With PBEsol on HSE06 geometries, we obtain for a substitutional Ta impurity at the Hf site (Ta(Hf)) in ordered Hf0.5Zr0.5O2 (Pc) (polar orthorhombic phase, Hf and Zr on alternating (001) planes, -1 charge state, spin S = 1, ≈C1 symmetry) a net spin magnetization summed over all Hf sites of 0.10 electrons, a net spin magnetization summed over all O sites of 0.55 electrons, a net spin magnetization summed over all Ta sites of 1.03 electrons and a net spin magnetization summed over all Zr sites of 0.33 electrons.
Calculations on Be migration by the vacancy mechanism in RhSi (Pnma) (on Si's site, paired with a vacancy of Si, axes b < a < c, rich limits set by the pure elements or spontaneous vacancies, ignoring other compounds) with r²SCAN (remark: this method missed its lab check; diffusion in real samples may be far faster) yield a Q with thermal equilibrium vacancies (Rh-rich limit) of 2.08 eV and a Q with thermal equilibrium vacancies (Si-rich limit) of 3.77 eV.
With HSE06, we obtain for Co on Ti's site in anatase TiO2 (I41/amd) (charge -1, spin 2, about Cs symmetry, nucleus: O with 2 Ti at 1.92 to 1.93 Å and 1 Co at 1.96 Å, 1.96 Å from the atom with the most spin) a ¹⁷O principal hyperfine coupling constant (smallest in magnitude) of -7.30 MHz, an oxygen-17 hyperfine interaction tensor eigenvalue with the middle absolute value of -14.7 MHz, a ¹⁷O A-tensor eigenvalue of largest magnitude of -22.9 MHz and a core-polarisation term of the isotropic ¹⁷O HFCC of 5.87 MHz.
Calculations on a C atom (in a molecule with no bond to the surface; bonded to N and 2 C; C-N 1.37 Å, C-C 1.40 to 1.41 Å) of intact adsorbed benzotriazole on (0001) face of beta-Si3N4 bearing 6.0 NH2 and 6.0 NH species per square nanometre (surface coverage 0.67 nm⁻²) with HSE06 ΔSCF on r2SCAN+rVV10 geometries (remark: its lab check passed, but had no case like this) yield a C 1s core ionization energy (relative to the vacuum level of the surface with no adsorbate, calibrated using one experimental peak) of 289.68 eV.
Calculations on one impact of a neutral 50 eV Ar atom on Cl-exchanged α-quartz SiO2(0001) (9.7 geminal silanols per nm², 6.3 OH→Cl exchanges per nm²) (along the normal, straight-in line passing 1.52 Å from Cl (z = +0.7 Å) and 1.33 Å from O (z = −2.2 Å), z from the top, slab at 0 K) with RPBE on r2SCAN geometries (remark: not checked against measurements; one trajectory, not a mean) yield an irreversible energy change: relaxed slab with the Ar and all ejecta at rest, over the untouched slab and the free projectile of 4.39 eV.
With r²SCAN, we obtain for K solute in CuAl2 (I4/mcm) (Δμ_i ≤ 0 and vacancy E_f ≥ 0 as the only bounds on the rich limits, no limits from other compounds) (remark: this method missed its lab check) an equilibrium activation energy for diffusion by the Al vacancy mechanism, relative to its most stable site (Cu-rich limit) of 1.58 eV and an Al-rich equilibrium activation enthalpy of diffusion via V_Al, with its most stable site as the zero of energy of 1.82 eV.
Calculations on a B–B defect pair (B(Ga)–B(Ga)) in α-GaN (charge +1, C1 symmetry, local vibrational mode: the highest of 13 found about its light atoms) with PBEsol at r2SCAN's lattice (remark: further local modes may be missing) yield a harmonic frequency ω of 942 1/cm.
Calculations on an N atom (bonded to 3 Si at 1.71 to 1.78 Å; 4.8 Å from the defect's centre; 5.3 Å into the amorphous Si3N4 from the interface at the N face (000-1) of GaN) at an N vacancy (charge 0; spin moment 1 μB; 5.1 Å into the amorphous Si3N4 from the interface at the Ga face (0001) of GaN) in a stack of Si3N4/GaN (polar faces) with r2SCAN ΔSCF on HSE06 geometries (remark: atoms' shifts narrowly missed their lab check; one small model of the interface; the mean of any spin-split line; includes a wider rearrangement of the stack; atoms move off their sites; a lower structure may be missing) yield a N 1s CLS vs. the same atom with the defect absent of -0.26 eV.
With r²SCAN, we obtain for TiAl (P4/mmm) (L1_0 phase strained along the normal of (001) with the in-plane dimensions held fixed) (remark: run without spin, though a magnetic state lies lower at the highest stress; past the first instability in r2SCAN) a stiffness of the softest long-wavelength acoustic mode at a tensile strain of 6% of 23.5 GPa, a stiffness of the softest long-wavelength acoustic mode at a tensile strain of 12% of 10.6 GPa, a stiffness of the softest long-wavelength acoustic mode at a tensile strain of 18% of 6.8 GPa and a stiffness of the softest long-wavelength acoustic mode at a tensile strain of 30% of -4.0 GPa.
With r2SCAN on HSE06 geometries, we obtain for a substitutional Mo impurity at the Si site (Mo(Si)) in 4H-SiC (P6_3mc) (4H polytype, charge 0, spin 1, on the quasi-cubic site of Si, about C3v symmetry, nucleus: C with 4 Si at 1.88 to 1.89 Å, 4.86 Å from the atom with the most spin, mean of 3 alike) a net unpaired spin inside the atomic Voronoi polyhedron of 0.004 electrons.
With PBEsol ΔSCF on r2SCAN geometries, we obtain for Mg on Ga's site next to a vacancy of As in zinc-blende GaAs (F-43m) (charge +2, atom: Mg with 3 As at 2.49 Å, part of the defect) (remark: such values missed their lab check, which had only other elements; one k-point can split like atoms by about 0.3 eV; the frozen core may make Mg's shifts 10 to 20% too large) a Mg 2p binding energy minus that of magnesium substituting for gallium in charge state -1 of 1.39 eV.
Calculations on a substitutional Rh impurity at the Cd site (Rh(Cd)) in hawleyite (CdS) with HSE06 (remark: less sure for a partly filled d or f shell; a charge may not be stable) yield a (2+/+) double donor level above the valence band of 0.10 eV and a (2+/+) double donor level below the conduction band of 2.00 eV.